Simulation summary

- Ba5BiSbO2 [P4/mmm], electrons: HSE06 + spin-orbit coupling thermopower at 600 K for a doping level of 1e+18 cm⁻³ -419 μV/K, thermopower at 600 K for a doping level of 1e+19 cm⁻³ -235 μV/K, thermopower at 600 K for a doping level of 1e+20 cm⁻³ -89 μV/K
- cubic scandium(III) nitride, hole transport: r2SCAN + spin-orbit coupling (remark: The undoped crystal's own electrons and holes change the coefficient by 10 μV/K or more up to 10¹⁹ per cm³ at 600 K and up to 10²⁰ at 900 K, and the second set's often at heavier doping and lower temperature too. Those values, of which some even have their sign reversed, hang on the gap, and on giving electrons and holes the same relaxation time. r2SCAN usually makes a gap too narrow. HSE06 gives these bands a gap of 0.91 eV) thermopower at 600 K for a doping level of 1e+18 cm⁻³ -35 μV/K, thermopower at 600 K for a doping level of 1e+19 cm⁻³ 300 μV/K, thermopower at 600 K for a doping level of 1e+20 cm⁻³ 199 μV/K, thermopower at 600 K for a doping level of 1e+21 cm⁻³ 65 μV/K
- B2 strontium monoxide, n-type carriers: r2SCAN + spin-orbit coupling thermopower at 600 K for a doping level of 1e+18 cm⁻³ -600 μV/K, thermopower at 600 K for a doping level of 1e+19 cm⁻³ -402 μV/K, thermopower at 600 K for a doping level of 1e+20 cm⁻³ -211 μV/K, thermopower at 600 K for a doping level of 1e+21 cm⁻³ -68 μV/K
- InNbB2O6 [Pmn21], electrons: r2SCAN + spin-orbit coupling thermopower at 600 K for a doping level of 1e+18 cm⁻³ -602 μV/K, thermopower at 600 K for a doping level of 1e+19 cm⁻³ -406 μV/K, thermopower at 600 K for a doping level of 1e+20 cm⁻³ -225 μV/K, thermopower at 600 K for a doping level of 1e+21 cm⁻³ -114 μV/K
- dibarium silicide [No. 62], n-type carriers: r2SCAN + spin-orbit coupling (remark: The undoped crystal's own electrons and holes change the coefficient by 10 μV/K or more up to 10¹⁸ per cm³ at 300 K, up to 10¹⁹ at 600 K and up to 10²⁰ at 900 K, and the second set's often at heavier doping and lower temperature too. Those values hang on the gap, and on giving electrons and holes the same relaxation time. r2SCAN usually makes a gap too narrow. HSE06 gives these bands a gap of 0.32 eV) thermopower at 600 K for a doping level of 1e+18 cm⁻³ -40 μV/K, thermopower at 600 K for a doping level of 1e+19 cm⁻³ -159 μV/K, thermopower at 600 K for a doping level of 1e+20 cm⁻³ -114 μV/K, thermopower at 600 K for a doping level of 1e+21 cm⁻³ -54 μV/K
- BaDy₂PdO₅ [No. 127], n-type carriers: HSE06 thermopower at 600 K for a doping level of 1e+18 cm⁻³ -784 μV/K, thermopower at 600 K for a doping level of 1e+19 cm⁻³ -586 μV/K, thermopower at 600 K for a doping level of 1e+20 cm⁻³ -387 μV/K, thermopower at 600 K for a doping level of 1e+21 cm⁻³ -190 μV/K
- BaGa₂H₂ [No. 164], hole transport: r2SCAN + spin-orbit coupling (remark: The undoped crystal's own electrons and holes change the coefficient by 10 μV/K or more up to 10²⁰ per cm³ at 300 K, up to 10²⁰ at 600 K and up to 10²⁰ at 900 K, and the second set's often at heavier doping and lower temperature too. Those values, of which some even have their sign reversed, hang on the overlap, and on giving electrons and holes the same relaxation time. r2SCAN can close a real gap. HSE06 gives these bands no gap) thermopower at 600 K for a doping level of 1e+18 cm⁻³ -25 μV/K, thermopower at 600 K for a doping level of 1e+19 cm⁻³ -23 μV/K, thermopower at 600 K for a doping level of 1e+20 cm⁻³ -7 μV/K, thermopower at 600 K for a doping level of 1e+21 cm⁻³ 37 μV/K
- half-Heusler ScNiSb [F-43m], holes: r2SCAN + spin-orbit coupling (remark: The undoped crystal's own electrons and holes change the coefficient by 10 μV/K or more up to 10¹⁹ per cm³ at 600 K and up to 10²⁰ at 900 K, and the second set's often at heavier doping and lower temperature too. Those values hang on the gap, and on giving electrons and holes the same relaxation time. HSE06 gives these bands a gap of 0.35 eV) thermopower at 600 K for a doping level of 1e+18 cm⁻³ 80 μV/K, thermopower at 600 K for a doping level of 1e+19 cm⁻³ 256 μV/K, thermopower at 600 K for a doping level of 1e+20 cm⁻³ 217 μV/K, thermopower at 600 K for a doping level of 1e+21 cm⁻³ 74 μV/K
- Zn₃Ta₂O₈ [No. 15], hole transport: HSE06 + spin-orbit coupling thermopower at 600 K for a doping level of 1e+18 cm⁻³ 814 μV/K, thermopower at 600 K for a doping level of 1e+19 cm⁻³ 616 μV/K, thermopower at 600 K for a doping level of 1e+20 cm⁻³ 417 μV/K, thermopower at 600 K for a doping level of 1e+21 cm⁻³ 219 μV/K
- Nb2O5 [C2], electrons: r2SCAN + spin-orbit coupling thermopower at 600 K for a doping level of 1e+18 cm⁻³ -686 μV/K, thermopower at 600 K for a doping level of 1e+19 cm⁻³ -488 μV/K, thermopower at 600 K for a doping level of 1e+20 cm⁻³ -294 μV/K, thermopower at 600 K for a doping level of 1e+21 cm⁻³ -130 μV/K
- CuBe₂GaS₄ [No. 121], hole transport: HSE06 + spin-orbit coupling thermopower at 600 K for a doping level of 1e+18 cm⁻³ 676 μV/K, thermopower at 600 K for a doping level of 1e+19 cm⁻³ 479 μV/K, thermopower at 600 K for a doping level of 1e+20 cm⁻³ 286 μV/K, thermopower at 600 K for a doping level of 1e+21 cm⁻³ 132 μV/K
- Ba₃TiSn₂O₉ [No. 164], n-type carriers: r2SCAN + spin-orbit coupling thermopower at 600 K for a doping level of 1e+18 cm⁻³ -665 μV/K, thermopower at 600 K for a doping level of 1e+19 cm⁻³ -469 μV/K, thermopower at 600 K for a doping level of 1e+20 cm⁻³ -292 μV/K, thermopower at 600 K for a doping level of 1e+21 cm⁻³ -176 μV/K